Simulation summary

compound & system & theory & remark & result \\
\hline
amorphous InGaZnO4 with a low mass density of 5.24 g cm⁻³ & In atom (bonded to 5 O; 2.59 Å from the defect) at interstitial H (charge +1; as a hydroxyl; nearest metals In at 2.6 Å, In at 2.6 Å, In at 2.9 Å, Ga at 3.1 Å and In at 3.1 Å) & HSE06 on r²SCAN geometries & such values missed their lab check, which had only other elements; a learned potential made the glass & ¹¹⁵In quadrupole coupling C_Q (eQV_zz/h) 228 MHz \\
a-InGaO (In:Ga = 2:1) & In atom (bonded to 7 O; to 6 O without the defect; 3.98 Å from the defect) at an O vacancy (charge 0; the missing O was bonded to 2 In and 1 Ga; nearest metals In at 1.5 Å, In at 1.8 Å, Ga at 1.9 Å, Ga at 3.5 Å and In at 3.6 Å) & LAK on r²SCAN geometries & such values missed their lab check, which had only other elements; a learned potential made the glass & ¹¹⁵In quadrupole coupling C_Q (eQV_zz/h) -250 MHz \\
amorphous In2O3 (a-In2O3) & In atom (bonded to 5 O; 3.54 Å from the defect) at interstitial H (charge -1; as a hydroxyl; nearest metals In at 2.6 Å, In at 2.7 Å, In at 3.0 Å, In at 3.1 Å and In at 3.2 Å) & HSE06 on r²SCAN geometries & such values missed their lab check, which had only other elements; a learned potential made the glass; it may ionize in a larger cell; metals trap two of the electrons, and in HSE06 such forms are almost never as stable as charge +1; includes a lasting rearrangement of the glass & ¹¹⁵In quadrupole coupling C_Q (eQV_zz/h) 127 MHz \\
a-In–Ga–Zn–O with cation ratio In:Ga:Zn = 2:1:1 & In atom (bonded to 6 O; 3.03 Å from the defect) at interstitial H (charge -1; as a hydroxyl; nearest metals Zn at 2.4 Å, Ga at 2.9 Å, In at 2.9 Å, In at 2.9 Å and In at 3.0 Å) & HSE06 on r²SCAN geometries & such values missed their lab check, which had only other elements; a learned potential made the glass; it may ionize in a larger cell; metals trap two of the electrons, and in HSE06 such forms are almost never as stable as charge +1 & ¹¹⁵In quadrupole coupling C_Q (eQV_zz/h) 209 MHz \\
a-InGaO (In:Ga = 1:1) & In atom (bonded to 5 O at 2.08 to 2.19 Å), defect-free quenched configuration #4 & r²SCAN with semicore states & such values missed their lab check, which had only other elements; a learned potential made the glass & ¹¹⁵In quadrupole coupling C_Q (eQV_zz/h) 156 MHz \\
a-In–Ga–Zn–O with cation ratio In:Ga:Zn = 3:1:2 & In atom (neighbours O at 2.14, 2.16, 2.17, 2.26 and 2.29 Å; H at 1.88 Å; nearest metal Zn at 3.18 Å; 1.88 Å from the defect) at an O vacancy holding two H (charge 0; as two H on metals; the missing O was bonded to 2 In and 1 Ga; nearest metals Ga at 1.8 Å, In at 2.1 Å, In at 2.4 Å, Ga at 3.4 Å and Zn at 3.5 Å) & HSE06 on r²SCAN geometries & such values missed their lab check, which had only other elements; a learned potential made the glass & ¹¹⁵In quadrupole coupling C_Q (eQV_zz/h) 173 MHz; quadrupolar asymmetry 0.60 \\
a-InZnO (In:Zn = 2:1) & In atom (bonded to 6 O at 2.03 to 2.32 Å), defect-free quenched configuration #1 & LAK on r²SCAN geometries & such values missed their lab check, which had only other elements; a learned potential made the glass & ¹¹⁵In quadrupole coupling C_Q (eQV_zz/h) -247 MHz \\
amorphous In-Ga-Zn oxide (In:Ga:Zn = 5:1:3) & In atom (bonded to 6 O; 3.76 Å from the defect) at interstitial H (charge -1; as H on metal; nearest metals Zn at 1.7 Å, Zn at 1.8 Å, Zn at 1.9 Å, In at 3.3 Å and In at 3.3 Å) & HSE06 on r²SCAN geometries & such values missed their lab check, which had only other elements; a learned potential made the glass; usually not the lowest form at this charge & ¹¹⁵In quadrupole coupling C_Q (eQV_zz/h) -179 MHz \\
a-In–Ga–Zn–O with cation ratio In:Ga:Zn = 10:1:1 & In atom (bonded to 5 O; 3.61 Å from the defect) at an O vacancy (charge 0; the missing O was bonded to 3 In; nearest metals In at 1.3 Å, In at 1.9 Å, In at 2.5 Å, In at 3.6 Å and In at 3.6 Å) & HSE06 on r²SCAN geometries & such values missed their lab check, which had only other elements; a learned potential made the glass; includes a lasting rearrangement of the glass & ¹¹⁵In quadrupole coupling C_Q (eQV_zz/h) -257 MHz \\
a-In–Ga–Zn–O with cation ratio In:Ga:Zn = 4:1:1 & In atom (bonded to 6 O; 3.93 Å from the defect) at an O vacancy (charge +2; the missing O was bonded to 4 In; nearest metals In at 2.3 Å, In at 2.3 Å, In at 2.5 Å, In at 2.6 Å and Ga at 3.7 Å) & LAK on r²SCAN geometries & such values missed their lab check, which had only other elements; a learned potential made the glass & ¹¹⁵In quadrupole coupling C_Q (eQV_zz/h) 290 MHz \\
a-In–Ga–Zn–O with cation ratio In:Ga:Zn = 1:3:2 & In atom (bonded to 5 O at 2.07 to 2.29 Å), defect-free quenched configuration #5 & HSE06 on r²SCAN geometries & such values missed their lab check, which had only other elements; a learned potential made the glass & ¹¹⁵In quadrupole coupling C_Q (eQV_zz/h) 107 MHz \\
a-InZnO (In:Zn = 1:3) & In atom (bonded to 6 O at 2.12 to 2.40 Å), defect-free quenched configuration #1 & r2SCAN meta-GGA & such values missed their lab check, which had only other elements; a learned potential made the glass & ¹¹⁵In quadrupole coupling C_Q (eQV_zz/h) -227 MHz; quadrupolar asymmetry 0.42 \\